DFT results

crystal; symmetry; functional; remark; formation enthalpy [eV atom⁻¹]
Ag5Sc4Mg; P4/mmm, tetragonal; vdW-DF3-opt2; doubtful: it includes the strain energy of another functional's geometry; -0.31